a Si dangling bond (backed by two O and one Si) near the interface of SiO2 on Si(111), 1.4 Å into the amorphous SiO2 from interface 1, total charge 0, reaction: Si• + H2O → Si-OH + H by LC-ωPBE (remark: one path at one site in one model; the bonds that change differ from those named; the released atom ends up bonded, not free; an end point may not be fully relaxed; only one step of a longer route, starting from an intermediate; not checked against measurements) -> saddle-point energy relative to the neutral dangling bond and H2O at infinite separation -0.17 eV
Ga DB backed by three As atoms near the GaAs(110)/HfO2 interface, 1.0 Å into the GaAs from interface 1, the upper (110) face of GaAs against HfO2, total charge 0, reaction: Ga• + H2O → Ga-OH + H by LC-ωPBE (remark: one path at one site in one model; the released atom ends up bonded, not free; may include a change elsewhere in the stack; not checked against measurements) -> saddle-point energy relative to the neutral dangling bond and H2O at infinite separation 0.71 eV, energy of the reaction-path end point relative to the neutral dangling bond and H2O at infinite separation -0.35 eV